DFT results

With r2SCAN+SOC, we obtain for ordered Hf0.5Ti0.5C (space group Pmmn, no. 59) a calculated band gap of 0.00 eV.
With PBEsol, we obtain for Ca2Pd3Ga (space group R-3m, no. 166) a DOS near EF (about ±0.2 eV) of 0.398 states/eV per atom, a G_VRH of 38.87 GPa, a Hill-averaged Young's modulus of 103.1 GPa, a c11 of 169.2 GPa, a c12 of 58.54 GPa and a c13 of 64.36 GPa.
Calculations on Zr2TaN3 (space group C2/m) with r2SCAN+rVV10 yield a DOS near EF (about ±0.4 eV) of 0.356 states/eV per atom.
With MACE-MPA-0 (machine-learned potential), we obtain for CaCu3B (space group P-6m2, no. 187) a c44 of 27.16 GPa, a Poisson's ratio (Voigt–Reuss–Hill average) of 0.305, a polycrystalline longitudinal sound velocity of 4.547 km/s, an aggregate shear-wave velocity VS of 2.407 km/s and an elastic Debye temperature θD of 327.7 K.